TaVN2 in P-6, +0.75% uniaxial strain along [1-100] by DFT (PBEsol) → elastic strain energy 0.633 meV atom⁻¹, axial stress under uniaxial loading (tensile positive) 2.947 GPa
Sn4SSe2Te in Pmmm, +4.5% shear strain between [001] and [010] by r2SCAN meta-GGA → elastic strain energy 1.752 meV atom⁻¹, shearing stress (τ) 0.497 GPa
ordered Sc0.8Al0.2N in #12, +3% biaxial strain in the (010) plane, other dimensions held by PET-OMAD-S (machine-learned potential) → elastic strain energy 28.51 meV atom⁻¹, half-trace of the in-plane stress tensor (compression negative) 13.51 GPa
Au6SnGe in Pmm2, -2.4% biaxial strain in the (001) plane by PET-MAD-S 1.6 (machine-learned potential) (remark: doubtful: it relaxed to a cell whose proportions differ from the given one's by over 8%) → elastic strain energy 6.226 meV atom⁻¹, half-trace of the in-plane stress tensor (compression negative) -2.506 GPa